Calculated properties

Formula & Symmetry & Case & Method & Remark & Result \\
\hline
BaS$_3$Ta & - & thin (10-10)-oriented layer, about 12 Å thick & LDA+SOC & doubtful & D(E) averaged from about 0.2 eV below to about 0.2 eV above E$_F$ 0.300 states/eV per atom \\
AgCu$_2$Ni & #99 & - & DFT (PBEsol) & - & D(E) averaged from about 0.2 eV below to about 0.2 eV above E$_F$ 0.531 states/eV per atom; avg. Fermi velocity v$_F$ 5.072 10⁵ m/s; polycrystalline shear modulus in the Voigt-Reuss-Hill approximation 45.79 GPa; Young's modulus E in the Hill approximation 125.5 GPa; C11 222.8 GPa; C12 108.3 GPa \\